Calculated properties

Calculations on PtCu7 (Fm-3m) with r²SCAN yield a square root of the per-axis mean-square displacement (MSD) of Pt at 298 K of 0.064 Å and a square root of the per-axis mean-square displacement (MSD) of Cu at 298 K of 0.080 Å.